First-principles data

According to PBEsol ΔSCF on r²SCAN+rVV10 geometries, a C atom (in C4H10AlO; bonded to H, O and 2 C) of the adsorbed product of the step O-H* + AlMe2(OiPr) → O-AlMe(OiPr)* + CH4 on hydroxylated (001) surface of anatase TiO<sub>2</sub> with 4.7 terminal OH groups per nm² (adsorption density 0.78 nm⁻²) (remark: its lab check passed, but had no case like this; the real surface's full reconstruction is left out; the product may have lower forms) has a C 1s BE (vs. E<sub>vac</sub> of the adsorbate-free surface, one-point calibration to experiment) of 291.67 eV.
At the RPBE on r²SCAN geometries level, tantalum interstitial in amorphous TaN (seeded in the largest open-volume sites and relaxed, site-averaged) (remark: not checked against measurements; a learned potential made the glass; an estimate, as the glass settled further at some sites) shows a formation energy in the Ta-rich limit (bulk Ta reference) of 0.62 eV.